Compound  Space group  Theory  Calculated electronic band gap [eV]
orthorhombic TiRaO3  No. 63  DD-r²SCANH with spin-orbit coupling  5.74